DFT results

r2SCAN predicts that tetragonal NbMnPt2 (No. 123) has a density of states at the Fermi level of 0.27 per eV per atom. r²SCAN+U gives CaMoSbO6 (C2/c) a magnitude of the spin contribution to the molybdenum magnetic moment in the presence of SOC of 0.53 Bohr magnetons. r2SCAN predicts that trigonal strontium zinc tantalate (No. 164) has an EFG tensor eigenvalue Vzz for Zn of -0.55 ×10²¹ V/m², a η of the EFG at Zn of 0.00, an absolute value of eQV_zz/h at the zinc nucleus of 1.64 MHz, a position of the highest-frequency peak in the zinc NQR spectrum of 0.491 MHz, an EFG tensor eigenvalue Vzz for Ta of 2.88 ×10²¹ V/m² and a η of the EFG at Ta of 0.00. r²SCAN+rVV10 shifted to the HSE06 gap predicts that RbInThCl6 (P-31c) has a refractive index in the long-wavelength limit of 1.77, a clamped-ion dielectric permittivity ε(∞) of 3.12, an index of refraction n for 589 nm light of 1.81, a zero-frequency electronic birefringence Δn(0) of 0.041, a Δn(589 nm) of 0.042 and an Abbe number (νd) of 24. r²SCAN+rVV10 shifted to the HSE06 gap predicts that Sb5O7I (P21/c) has a photon energy at which the direct absorption coefficient reaches 1 μm⁻¹ of 3.73 eV, a calculated onset–gap separation (E_onset − E_gap) of 0.16 eV, a photon energy at which the direct absorption coefficient reaches 10 μm⁻¹ of 3.99 eV, an optical absorption coefficient for vertical transitions at a wavelength of 589 nm of 0.00 per μm and a η_max of an ideal 0.5 μm thick solar cell (direct transitions only) of 0.5 %. r2SCAN predicts that monoclinic Y6C2O2N (No. 12) has a B0 of 121 GPa. GW (G0W0 from r²SCAN) predicts that monazite-type strontium selenate has a calculated VBM–CBM gap of 7.4 eV. r²SCAN+rVV10 gives tetragonal BaMgBr4 (No. 88) an average Ba Bader charge of 1.59 e, an average Mg Bader charge of 1.70 e and an average Br Bader charge of -0.82 e. r²SCAN+U gives rhombohedral Mg2Mn3O8 (No. 160) a saturation magnetization of 0.75 T. r2SCAN gives orthorhombic BaNi2P4 (No. 70) a ΔHf of -0.7 eV/atom. r2SCAN predicts that orthorhombic Mg2Cu2Ga (No. 71) has a reflectance at 450 nm of 59 %, a reflectance at 550 nm of 55 %, a reflectance at 633 nm of 73 % and a reflectance at 650 nm of 75 %. r²SCAN+rVV10 predicts that cubic Y4SnSb3 (No. 221) has an imaginary dielectric function ε2 (interband only) at 0.5 eV of 31, an imaginary dielectric function ε2 (interband only) at 0.75 eV of 23, an imaginary dielectric function ε2 (interband only) at 1 eV of 13, an imaginary dielectric function ε2 (interband only) at 1.25 eV of 11, an imaginary dielectric function ε2 (interband only) at 1.5 eV of 10 and an imaginary dielectric function ε2 (interband only) at 2 eV of 8.7. r2SCAN predicts that Rb4Cu3HgF12 (Im-3m) has a ΔHf of -2.3 eV/atom. r2SCAN gives orthorhombic WIr3 (No. 59) a calculated VBM–CBM gap of 0.0 eV. r2SCAN predicts that tetragonal CaAgIn3 (No. 107) has a volume of 25 Å3/atom. r2SCAN gives rhombohedral Sc2H4S (No. 166) a Fermi-level DOS projected onto Sc 3d orbitals (per eV per Sc atom) of 0.022, a Fermi-level DOS projected onto H 1s orbitals (per eV per H atom) of 0.00 and a Fermi-level DOS projected onto S 3p orbitals (per eV per S atom) of 0.001.